Calculated properties

Task: estimate the a collision-limit estimate on ωB97M(2)//PBE0-D3(BJ) with Lindemann falloff result for the gas-phase reaction Mo(C6H6)(CO)3 → Mo(C6H6)(CO)2 + CO (remark: not checked against measurements).
Answer: log10 of an upper bound on the rate constant in s⁻¹ at 300 °C, in 100 Pa of N₂ -1.3

Q: What does a collision-limit estimate on CCSD(T)//PBE0-D3(BJ) with Lindemann falloff give for the gas-phase reaction Rh(C2H4)2Cp → Rh(C2H4)Cp + C2H4 (remark: not checked against measurements)?
A: The log10 of an upper bound on the rate constant in s⁻¹ at 300 °C, in 100 Pa of N₂ is 2.4.

Q: What does a collision-limit estimate on ωB97M-V//PBE0-D3(BJ) with Lindemann falloff give for the gas-phase reaction TaCl5 → TaCl4 + Cl (remark: not checked against measurements)?
A: The log10 of an upper bound on the rate constant in s⁻¹ at 300 °C, in 100 Pa of N₂ is -13.6.

Task: estimate the a collision-limit estimate on ωB97M-V//PBE0-D3(BJ) with Lindemann falloff result for the gas-phase reaction CH3CHCHN(CH3)CH3 → CH3N(CH3)CHCHCH2 + H (remark: not checked against measurements).
Answer: log10 of an upper bound on the rate constant in s⁻¹ at 300 °C, in 100 Pa of N₂ -15.2

Task: estimate the a collision-limit estimate on CCSD(T)//PBE0-D3(BJ) with Lindemann falloff result for the gas-phase reaction CH3C(CH2)OH → CH3C(CH2)O + H (remark: not checked against measurements).
Answer: log10 of an upper bound on the rate constant in s⁻¹ at 300 °C, in 100 Pa of N₂ -15.2

Task: estimate the a collision-limit estimate on ωB97M(2)//PBE0-D3(BJ) with Lindemann falloff result for the gas-phase reaction MoCp2Cl2 → MoCpCl2 + Cp (remark: not checked against measurements; far from the other functionals; the products need a change of spin).
Answer: log10 of an upper bound on the rate constant in s⁻¹ at 300 °C, in 100 Pa of N₂ -5.7

Q: What does a collision-limit estimate on PBE0-D3(BJ) with Lindemann falloff give for the gas-phase reaction MoOF3 → MoF3 + O (remark: not checked against measurements)?
A: The log10 of an upper bound on the rate constant in s⁻¹ at 300 °C, in 100 Pa of N₂ is -34.8.

Q: What does a collision-limit estimate on ωB97M(2)//PBE0-D3(BJ) with Lindemann falloff give for the gas-phase reaction SiH4 → SiH3 + H (remark: not checked against measurements)?
A: The log10 of an upper bound on the rate constant in s⁻¹ at 300 °C, in 100 Pa of N₂ is -21.4.

Q: What does a collision-limit estimate on ωB97M-V//PBE0-D3(BJ) with Lindemann falloff give for the gas-phase reaction cyclo[C(CH3)CH2CH2CHCHCH] → cyclo[C(CH3)CHCH2CHCHCH] + H (remark: not checked against measurements)?
A: The log10 of an upper bound on the rate constant in s⁻¹ at 300 °C, in 100 Pa of N₂ is -12.2.

Q: What does a collision-limit estimate on ωB97M-V//PBE0-D3(BJ) with Lindemann falloff give for the gas-phase reaction CH3CH(CH3)CH(CH3)CH3 → CH3CH(CH3)CHCH3 + CH3 (remark: not checked against measurements)?
A: The log10 of an upper bound on the rate constant in s⁻¹ at 300 °C, in 100 Pa of N₂ is -13.1.

Q: What does a collision-limit estimate on r²SCAN-D4//PBE0-D3(BJ) with Lindemann falloff give for the gas-phase reaction Al(CH3)I2 → Al(CH3)I + I (remark: not checked against measurements)?
A: The log10 of an upper bound on the rate constant in s⁻¹ at 300 °C, in 100 Pa of N₂ is -13.1.

Task: estimate the a collision-limit estimate on ωB97M-V//PBE0-D3(BJ) with Lindemann falloff result for the gas-phase reaction TaBr5 → TaBr4 + Br (remark: not checked against measurements).
Answer: log10 of an upper bound on the rate constant in s⁻¹ at 300 °C, in 100 Pa of N₂ -5.7

Q: What does transition-state theory on ωB97M-V//PBE0-D3(BJ) with Lindemann falloff give for the gas-phase reaction Al(N(CH3)2)2(EtCp) → Al(cyclo[C(CH2CH2)CHCHCHCH])(N(CH3)2) + HN(CH3)2 (remark: this method missed its lab check on main-group rates; a bond opens before this saddle, over an unknown barrier)?
A: The log10 of an upper bound on the rate constant in s⁻¹ at 300 °C, in 100 Pa of N₂ is -2.2.

Task: estimate the a collision-limit estimate on ωB97M(2)//PBE0-D3(BJ) with Lindemann falloff result for the gas-phase reaction CH2CHCHO → CH2CHCO + H (remark: not checked against measurements).
Answer: log10 of an upper bound on the rate constant in s⁻¹ at 300 °C, in 100 Pa of N₂ -17.0

Task: estimate the a collision-limit estimate on ωB97M(2)//PBE0-D3(BJ) with Lindemann falloff result for the gas-phase reaction PtCl2(CO)2 → PtCl(CO)2 + Cl (remark: not checked against measurements).
Answer: log10 of an upper bound on the rate constant in s⁻¹ at 300 °C, in 100 Pa of N₂ -12.3

Task: estimate the a collision-limit estimate on CCSD(T)//PBE0-D3(BJ) with Lindemann falloff result for the gas-phase reaction SiI3N(C(CH3)(NCH3))(CH3) → SiI2N(C(CH3)(NCH3))(CH3) + I (remark: not checked against measurements).
Answer: log10 of an upper bound on the rate constant in s⁻¹ at 300 °C, in 100 Pa of N₂ -7.2

Q: What does a collision-limit estimate on r²SCAN-D4//PBE0-D3(BJ) with Lindemann falloff give for the gas-phase reaction CH3CHCHCCH → CH2CHCHCCH + H (remark: not checked against measurements)?
A: The log10 of an upper bound on the rate constant in s⁻¹ at 300 °C, in 100 Pa of N₂ is -12.5.

Task: estimate the a collision-limit estimate on r²SCAN-D4//PBE0-D3(BJ) with Lindemann falloff result for the gas-phase reaction CH2CCCCH2 → CH2CCCCH + H (remark: not checked against measurements).
Answer: log10 of an upper bound on the rate constant in s⁻¹ at 300 °C, in 100 Pa of N₂ -13.0

Task: estimate the a collision-limit estimate on ωB97M(2)//PBE0-D3(BJ) with Lindemann falloff result for the gas-phase reaction Hacac → CH3C(O)CHC(CH2)OH + H (Hacac: acetylacetone (enol)) (remark: not checked against measurements).
Answer: log10 of an upper bound on the rate constant in s⁻¹ at 300 °C, in 100 Pa of N₂ -18.9

Q: What does a collision-limit estimate on CCSD(T)//PBE0-D3(BJ) with Lindemann falloff give for the gas-phase reaction SiF3N(CH3)2 → SiF3N(CH2)(CH3) + H (remark: not checked against measurements)?
A: The log10 of an upper bound on the rate constant in s⁻¹ at 300 °C, in 100 Pa of N₂ is -18.3.

Q: What does a collision-limit estimate on PBE0-D3(BJ) with Lindemann falloff give for the gas-phase reaction CH3CH(CH3)NC(CH3)NC(CH3)CH3 → CH3CHNC(CH3)NC(CH3)CH3 + CH3 (remark: not checked against measurements)?
A: The log10 of an upper bound on the rate constant in s⁻¹ at 300 °C, in 100 Pa of N₂ is -7.4.

Task: estimate the a collision-limit estimate on ωB97M-V//PBE0-D3(BJ) with Lindemann falloff result for the gas-phase reaction AlH(CH3)Br → AlH(CH3) + Br (remark: not checked against measurements).
Answer: log10 of an upper bound on the rate constant in s⁻¹ at 300 °C, in 100 Pa of N₂ -23.6

Task: estimate the transition-state theory on PBE0-D3(BJ) with Lindemann falloff result for the gas-phase reaction Pt(CH2CHCH2)2 → PtH(CH2CHCH2) + CH2CCH2 (remark: the same calculation in ωB97M-V missed its lab check on main-group rates; the saddle lies below the separated products; a bond opens before this saddle, over an unknown barrier).
Answer: log10 of an upper bound on the rate constant in s⁻¹ at 300 °C, in 100 Pa of N₂ -5.5

Q: What does a collision-limit estimate on PBE0-D3(BJ) with Lindemann falloff give for the gas-phase reaction WCl4 → WCl3 + Cl (remark: not checked against measurements)?
A: The log10 of an upper bound on the rate constant in s⁻¹ at 300 °C, in 100 Pa of N₂ is -17.1.